Computed values

| compound | symmetry | functional | net magnetization [μB per atom] |
|---|---|---|---|
| FeSi4P4 | P1 | r2SCAN+rVV10 | 0.00 |
| CsLuSiS4 | C2/m | HSEsol | 0.00 |